r2SCAN run on BaCrMoTe4 (barium chromium molybdenum telluride) [Pmma] finished: density = 5.56 g/cm³, energy above competing phases = 161 meV/atom, cohesive energy = 3.61 eV/atom